1. La2Pd2Pt4P (I4/mmm): r2SCAN number of electrons in occupied 5d states per La atom 2.0, La 5d-band center vs. E_F (occupied states) -3.78 eV, number of electrons in occupied 4f states per La atom 0.2, La 4f-band center vs. E_F (occupied states) -3.00 eV, number of electrons in occupied 4d states per Pd atom 9.3, Pd 4d-band center vs. E_F (occupied states) -3.43 eV